Calculated properties

Q: What does ωB97M-V/SMD//B3LYP-D4 give for hydrolytic Si–N scission mediated by aqueous HF in a Si(NH2)2(OH)-NHSiH3 cluster representing silicon nitride (3 additional explicit water molecules, 1 M etchant, associative mechanism) (remark: this method missed its lab check; probably overstates the barrier, as another protonated group would leave first; ωB97M-V's Si-N barriers are far below those from measured etch rates)?
A: The electronic part (gas phase) of the Gibbs activation barrier at 25 °C is 55.5 kJ/mol, the implicit solvation contribution to the free energy barrier at 25 °C is 25.3 kJ/mol, the ΔZPVE term in ΔG‡ (25 °C) is -12.4 kJ/mol, the thermal contribution to the activation enthalpy (excluding zero-point energy) at 25 °C is -4.7 kJ/mol and the activation entropy term −TΔS‡ at 25 °C is 12.0 kJ/mol.